DFT results

thorium indium carbide Th₃In₂C (space group P4₁32), (520) face by r2SCAN → surface formation energy 1.06 J m-2